Computed values

With r2SCAN+rVV10, we obtain for a-SiAsSe (atomic ratio Si:As:Se = 37:33:30) (remark: a learned potential made the glass) a density of 3.72 g/cm³.
With r2SCAN, we obtain for amorphous Ta72Zr28 oxide (remark: a learned potential made the glass) a static dielectric constant of 20.202.
Calculations on amorphous Fe67B15Mo10Al8 with r2SCAN (remark: a learned potential made the glass) yield a density of 7.310 g/cm³, a mean coordination of 12.2, a mean bond length of 2.545 Å and a formation energy of 0.069 eV/atom.
Calculations on a-Si–Ta–O (20.8 at.% Si, 10.7 at.% Ta and 68.5 at.% O) with r2SCAN (remark: a learned potential made the glass) yield a formation energy of -2.917 eV/atom.